Task: estimate the r2SCAN + Landauer transport result for the Σ3 (110) twist grain boundary in rock-salt TaC (remark: this method missed its lab check on pure metals' clean boundaries; may not be converged).
Answer: resistance-area product 1.50 fΩ m², mean electron reflectivity 61.7 % and G/A (Landauer) 0.4123 ×10¹⁵ S/m²

Q: What does LAK + Landauer transport give for the Σ53 (6-41)[11-2] symmetric tilt grain boundary in bcc W (remark: the same calculation in r2SCAN missed its lab check)?
A: The resistance-area product is 1.54 fΩ m², the mean electron reflectivity is 52.8 % and the G/A (Landauer) is 0.3427 ×10¹⁵ S/m².